Calculations on Y3Au2 (Cmmm) with GGA-PBEsol yield a phonon-limited resistivity at 300 K of 75.8 μΩ cm.
Calculations on TiNbMoCo (F-43m) with SCAN (remark: doubtful) yield a mean Fermi velocity of 4.145 10⁵ m/s.
With GGA-PBEsol, we obtain for Pt2CuGa (Cmmm) (remark: without LO-TO splitting) a highest zone-center phonon of 232 cm⁻¹.
Calculations on Li2CdSiSe3Te (Cm) with optB88-vdW yield a volume of 25.8 Å³ per atom.